When the WN(0001)/w-Al<sub>0.86</sub>B<sub>0.14</sub>N(0001)/WN(0001) junction in short circuit with W termination of both electrodes (8 cation planes thick, ordered alloy with zigzag chains of the rarer cation, NiAs-type WN strained to fit the film, single domain, at the interface that the polarization points away from) is calculated with r2SCAN+rVV10 (remark: not checked against measurements; the electrode is strained by up to 5.5%; an interface reacted), the N(film)–W(electrode) contacts per unit interface area is 23.3 per nm², the shortest contact distance between film N and electrode W atoms is 2.18 Å, the mean separation of film N and electrode W atoms in contact across the interface is 2.35 Å, the Al(film)–W(electrode) contacts per unit interface area is 26.9 per nm², the shortest contact distance between film Al and electrode W atoms is 2.71 Å and the mean separation of film Al and electrode W atoms in contact across the interface is 3.02 Å.